Calculated properties

crystal  space group  case  functional  remark  result
SrPdIn  Pnma  r2SCAN structure, axes b < a < c  r2SCAN + spin-orbit coupling + Boltzmann transport with a constant mean free path  the same calculation in r2SCAN missed its lab check; so anisotropic that a polycrystal's value can lie far from the mean  apparent Hall density at T = 295 K based on the magnitude of the average R_H 9.91 ×10²² cm⁻³; Hall mobility at 295 K normalized to a 1 nm mean free path 0.322 cm²/(V s)
CO adsorbed on Mo(110) precovered with 10.7 CO per nm²  -  1.12 nm² cell  RPBE//rev-vdW-DF2  the same calculation in rev-vdW-DF2 missed its lab check on clean surfaces  adsorption energy ΔE_ads (exothermic negative) 0.01 eV; shift in adsorption energy vs. the clean surface (positive if weaker) 1.46 eV
hexagonal La2O3  P-3m1  Gd on La's site  r2SCAN meta-GGA  -  non-4f unpaired-electron count for net charge +2 0.0; non-4f unpaired-electron count for net charge 0 0.0; non-4f unpaired-electron count for net charge -1 1
amorphous SiO2 with 4.1 OH per nm²  -  reaction O-H* + Ru(EtCp)2 → O-Ru(EtCp)* + EtCpH (Ru(EtCp)2 = bis(ethylcyclopentadienyl)ruthenium) at a full inhibitor layer of acetylacetone (enol) (bound by Hacac → C5H7O2* + H*; 0.7 per nm²), 1.45 nm² cell, gas at 10 Pa  transition-state theory on optB88-vdW//r2SCAN+rVV10  not checked against measurements; one patch of a glass that a learned potential made; the slab has a lower form; with estimated vibrations  Arrhenius E_a of the reaction from the adsorbed state at 250 °C 1.82 eV; log10(k/s⁻¹) from the adsorbed state at 250 °C -6.5; log10(k_−1/s⁻¹) for the reverse step at 250 °C 1.5; Arrhenius activation energy for desorption of the gaseous product at 250 °C 2.10 eV; common logarithm of k_des in s⁻¹ for the volatile product at 250 °C -2.4; log10 of the gross forward rate per site in s⁻¹ at 250 °C, not corrected for the reverse reaction -8.7
interstitial H in amorphous Ga-Zn oxide (Ga:Zn = 1:5)  -  charge -1, with H bonded to Zn at 1.62 Å, Zn at 1.75 Å, Zn at 2.23 Å, and 2.64 Å from the nearest O  r2SCAN meta-GGA  a learned potential made the glass; this method's wavenumbers just missed their lab check  highest H vibrational frequency in the harmonic approximation 1616 cm-1; Bader net charge on hydrogen -0.43 e
clean Ru(0001)  -  (cyclopentadienyl)trimethoxohafnium adsorbed on a full inhibitor layer of acetic acid (bound by AcOH → C2H3O2* + ½ H2; 7.6 per nm²), supercell area of 1.57 nm²  optB88-vdW//r2SCAN+rVV10  not checked against measurements  energy of molecular adsorption, with negative values meaning bound -0.69 eV
intermediate in the aqueous oxidation of the Ge-H bond of Ge(SiH3)F2-H (a cluster model of SiGe) by H2O2  -  3 further explicit waters, etchant at 1 mol/L, multistep oxidation; at this point: adduct  B3LYP-D4/C-PCM  -  Ge(central)–H(leaving) bond length 1.531 Å; interatomic distance between Ge and O in the new bond 1.908 Å; angle subtended at the central atom by the added group and the leaving group 112 degrees
freestanding rutile-type TiO2 (P42/mnm) nanosheet with (110) faces and a thickness of 4 cation layers  -  2 by 1 cell, each surface having taken up 1 H2O for every 38 Å²  r2SCAN+rVV10  not checked against measurements; sensitive to the arrangement of H; the k-mesh can miss a band edge  average bulk-based EA of the two surfaces 4.16 eV
amorphous HfO2 with 6.7 OH per nm²  -  bis(cyclopentadienyl)dimethylhafnium adsorbed on a full inhibitor layer of butanethiol (bound by BuSH + OH* → C4H9S* + H2O; 3.3 per nm²), less one molecule per cell,, 1.19 nm² cell  r2SCAN+rVV10  one patch of a glass that a learned potential made  minimum interatomic distance between C of the adsorbed molecule and H of the inhibitor layer 2.43 Å; vertical distance of the precursor's Hf above the undisturbed layer's highest heavy atom 1.9 Å; total Bader charge of the adsorbed molecule 0.00 e
rutile TiO2 with 1 Ti replaced by Hf in a supercell of 8 formula units  -  coherent (110) epilayer on RuO2 substrate, SG P1  GGA-PBEsol  not checked against measurements; for one orientation of the dopants  lowest optical phonon frequency ω(Γ) for the 24-atom cell with no LO-TO correction 34 cm-1; highest optical phonon frequency at q = 0 (24-atom cell, no non-analytical correction) 853 cm-1
gas-phase reaction Rh(iPr-amd)(cod) → Rh(cod) + iPr-amd  -  cod: 1,5-cyclooctadiene, iPr-amd: N,N'-diisopropylacetamidinato  ωB97M-V//PBE0-D3(BJ)  not checked against measurements  enthalpy of bond dissociation at 298 K 376.5 kJ mol⁻¹; Gibbs free energy of reaction at 298 K and 1 bar 310 kJ mol⁻¹; Gibbs free energy of reaction at 500 K and 1 bar 263 kJ mol⁻¹; Gibbs free energy of reaction at 700 K and 1 bar 215 kJ mol⁻¹
4H-silicon carbide  P6_3mc  B_Si-V_C complex, most stable geometry for each charge state  DD-r2SCAN  not checked against measurements  Ω_rel at q = 0 -6.3 Å³; slope of the defect formation energy versus biaxial strain in the (001) plane (tensile positive) for charge state 0 232 meV/%; dE_f/dε for uniaxial stress ∥ [100] (ε > 0 in tension, q = 0, min. over orientations) 31 meV/%; strain sensitivity of the defect formation energy under [100] uniaxial tensile stress, signed maximum over orientations (q = 0) 215 meV/%
Ru substituting for Sc at the Σ5 (310)[001] symmetric tilt grain boundary in L12 Al3Sc  -  one solute atom per 1.06 nm²  r2SCAN meta-GGA  not checked against measurements  solute-induced change in the work of separation per solute atom in the Rice-Wang model, lowest-energy site on either fracture surface (negative = embrittling) -0.17 eV; W_sep(segregated) − W_sep(clean), solute at the lowest-energy site on either fracture surface -0.03 J m⁻²; surface segregation energy from a substitutional site in bulk Al3Sc, solute at its most stable site on either fracture surface (negative if bound) -1.25 eV
tetragonal (P42/nmc) Hf0.5Zr0.5O2 with Mn on 3.12% of the cation sites and compensating vacancies on 1.56% of the O sites  -  stress-free, one quasi-random Zr16Hf15MnO63 cell  r2SCAN meta-GGA  not checked against measurements  average ion-clamped dielectric constant ε_∞ 4.89
surface reaction SiCl4_ads → SiCl3_ads + Cl_ads on NiSi(111), Ni/Si termination  -  -  rev-vdW-DF2  not checked against measurements  reaction energy at infinite separation of the adsorbed species -1.53 eV
single W atom on free-standing ML 1H-WSe2 with one empty Se column  -  -  rev-vdW-DF2 on r2SCAN+rVV10 geometries  not checked against measurements; assumes that the spin changes freely; leaving the opening costs more  penetration barrier through the sheet from the landing site 2.06 eV